Calculated properties

| crystal | system | functional | remark | result |
|---|---|---|---|---|
| a vacancy of N at the 180° domain wall on (21-30) in wurtzite AlN | an IDB* with a kink every 2½ cells, whose step moves those kinks, at -2% biaxial strain across the polar axis, charge +1, one defect per 81 Å² of wall | PBEsol on r²SCAN+rVV10 geometries | not checked against measurements; uncorrected for its images' field, which can attract the wall | ΔE‡ of the domain-wall step through the defect, easier direction 0.681 eV; migration barrier for the domain-wall step through the defect, harder direction 0.686 eV; highest overall energy barrier for domain-wall motion past the defect in the easier direction 1.430 eV; ΔE_barrier for the DW to pass the defect, overall, harder direction 1.451 eV |
| HfCl4 on InP(100)(2×2) terminated by P dimers carrying one H per dimer | molecular adsorbate, areal density 0.72 nm⁻² | RPBE-D3//r²SCAN+rVV10 | not checked against measurements | binding energy to the surface (negative if bound) -1.10 eV |
| amorphous SiO2 with 4.1 OH per nm² | reaction O-H* + Ru(EtCp)2 → O-Ru(EtCp)* + EtCpH (Ru(EtCp)2 = bis(ethylcyclopentadienyl)ruthenium) at a full inhibitor layer of 2,2,6,6-tetramethyl-3,5-heptanedione (enol) (bound by Hthd + OH* → C11H19O2* + H2O; 1.4 per nm²), 1.45 nm² cell, gas at 10 Pa | transition-state theory on HSE06-D3(BJ)//r²SCAN+rVV10 | not checked against measurements; one patch of a glass that a learned potential made; the reference layer relaxed to a lower form; the slab has a lower form; with estimated vibrations | log10(r_net / s⁻¹) per site at 150 °C, competing reactions neglected -37.1; log10(r_net / s⁻¹) per site at 250 °C, competing reactions neglected -29.8; log10(r_net / s⁻¹) per site at 350 °C, competing reactions neglected -25.2 |
| F atom loss from gaseous AsHF to form AsH | - | ωB97M-V//ωB97X-D3(BJ) | not checked against measurements | bond dissociation energy D_0 4.24 eV |
| low-density a-InGaZnO4 (ρ = 5.24 g/cm³) | In atom (neighbours O at 2.04, 2.11, 2.13, 2.27 and 2.35 Å; nearest metal Zn at 2.83 Å; 4.79 Å from the defect) at an O vacancy (charge +1; the missing O was bonded to 2 Ga and 2 Zn; nearest metals Ga at 1.7 Å, Zn at 2.1 Å, Zn at 2.3 Å, Ga at 2.6 Å and Zn at 3.5 Å) | HSE06 on r²SCAN geometries | a learned potential made the glass; the structure isn't a minimum in HSE06; this form is never the stable one in HSE06 | Ns↑ − Ns↓ in the atom's PAW sphere 0.003 electrons; atomic p spin population (PAW sphere) 0.001 electrons; local d spin magnetization in the PAW sphere 0.000 electrons |
| HfO2 in the tetragonal P42/nmc structure with Be replacing 3.12% of the cations, charge-balanced by vacancies on 1.56% of the O sites | 0% biaxial strain relative to the polar phase's (001) plane, lowest-energy orientation for this phase, one Hf31BeO63 SQS cell | r²SCAN+rVV10 | the tetragonal cell is distorted, and is tetragonal only on average | Be effective coordination number 3.8; average bond length of Be 1.659 Å; Hf effective coordination number 6.4; average bond length of Hf 2.125 Å; O effective coordination number 3.2; average bond length of O 2.101 Å |
| Cu(111) with adsorbed CF3C(O)CC(O)CF(O)O | - | rev-vdW-DF2 | - | shortest interfacial C–Cu bond, adsorbate C to surface Cu 2.02 Å; shortest interfacial O–Cu bond, adsorbate O to surface Cu 2.00 Å; longest O-C bond length in the adsorbate 1.40 Å; r_max(C–C), adsorbate-internal bonds 1.57 Å; longest C-F bond length in the adsorbate 1.37 Å |
| amorphous HfO2 with 6.7 OH per 100 Å² of surface | reaction Hf(NMe2)4 → HfC8H24N4(H)* (in which the surface's O-H bond parts, with what it took from the surface in brackets; Hf(NMe2)4 = tetrakis(dimethylamido)hafnium) at a full inhibitor layer of ethanol (bound by EtOH + OH* → C2H5O* + H2O; 5.9 per nm²), A = 1.19 nm² per cell | HSE06-D3(BJ)//r²SCAN+rVV10 | not checked against measurements; a product has no bond to the surface, and might desorb; one patch of a glass that a learned potential made | ΔE, separated reactants → adsorbed products 0.98 eV |
| clean Si(111)-2×2 with adatoms | band of the rock of SiH2 bonded to C and Si (mixed with the motion of the slab's own bonds; one mode per cell) at the reacting site after the step SiH3CH3(g) → SiH2CH3* + H* (at an adatom and the nearest rest atom (bare Si and bare Si)), 1.5 nm² cell | rev-vdW-DF2 | the product may have lower forms | harmonic vibrational wavenumber ν̃ 429 1/cm |
| yttrium vacancy on the yttrium-terminated (010) face of YSi in the CrB structure | bulk-terminated, minimum-surface-energy termination | RPBE | the same calculation in r2SCAN missed its lab check on pure metals' adatoms; uses lower magnetic states in which it wasn't relaxed; this ideal face wouldn't be stable in equilibrium | migration barrier along [001] 2.53 eV; sum of formation and migration energies for diffusion along [001], stoichiometric composition at 300 °C 3.07 eV; migration energy perpendicular to [001] 2.62 eV; Arrhenius activation energy for diffusion (formation + migration) at right angles to [001], stoichiometric material at 300 °C 3.15 eV |
| amorphous In-Ga-Zn oxide (In:Ga:Zn = 1:2:1) | Zn atom (neighbours O at 1.99, 2.05, 2.06 and 2.08 Å; H at 1.60 Å; nearest metal Ga at 2.79 Å; 1.6 Å from the defect) at interstitial H (charge 0; as H on metal; nearest metals Zn at 1.6 Å, Ga at 2.6 Å, Zn at 3.2 Å, Ga at 3.4 Å and In at 3.4 Å) | r²SCAN | a learned potential made the glass; the structure isn't a minimum in HSE06; this form is never the stable one in HSE06 | Ns↑ − Ns↓ in the atom's PAW sphere -0.007 electrons; atomic p spin population (PAW sphere) 0.025 electrons; local d spin magnetization in the PAW sphere 0.106 electrons |
| clean Mo(110) single-crystal surface | ordered monolayer of the phosphonic acid C4H11O3P (R-PO(OH)2 → RPO3H* + ½ H2, R = butyl) | BEEF-vdW on rev-vdW-DF2 geometries | not checked against measurements; a small difference, which magnifies errors | energy change per molecule added on taking the packing density from 3.58 to 4.09 per nm² (negative if energy is released) -1.9 eV; energy change per molecule added on taking the packing density from 4.09 to 4.77 per nm² (negative if energy is released) -2.8 eV |
| unsupported 8-cation-layer (101) slab cleaved from ferroelectric o-Hf0.5Zr0.5O2 (Pca21) | polar axis along c, alternating Hf and Zr planes, 1 OH⁻ adsorbed on the positive surface and 1 H⁺ on the negative surface per 37 Å² cell | r²SCAN+rVV10 | not checked against measurements | in-plane surface stress τ in the direction of the 5.04 Å cell vector (positive in tension) 0.67 N/m; surface stress in the in-plane direction orthogonal to the 5.04 Å edge of the surface cell (positive values tensile) 5.55 N/m; magnitude of the surface shear stress along the 5.04 Å cell edge 1.43 N/m |
| an O vacancy with added Cl near the interface of amorphous SiO2 on amorphous InGaZnO4 (model 2) | 1.7 Å into the amorphous SiO2 from interface 1 | HSE | one site in one model; includes a wider rearrangement of the stack; a nearby site is lower; a lower state of another sort isn't counted; not checked against measurements | ΔE_pass relative to Cl2 molecules, EF at mid-gap of a-InGaZnO4 (negative = exothermic) -2.11 eV; reaction energy of passivation by HCl with release of 1/2 H2, Fermi level at midgap of amorphous InGaZnO4 (negative = exothermic) -1.13 eV |
| chlorine substituting for oxygen in amorphous indium gallium zinc oxide (In:Ga:Zn = 1:4:1) | O site, bond lengths before defect formation: 1.91 Å to Ga, 1.92 Å to Zn, 2.44 Å to In, εF at CBM, vs. ½Cl2 and ½O2 | HSE | a learned potential made the glass; not checked against measurements; one site in one model; includes a lasting rearrangement of the glass | defect formation energy, q = -1 3.50 eV |
| gaseous Cp | name: cyclopentadienyl radical | ωB97X-D3(BJ) | - | distance between bonded carbon and hydrogen atoms 1.082 Å; shortest carbon–carbon bond length 1.361 Å; longest bond distance R(C–C) 1.480 Å |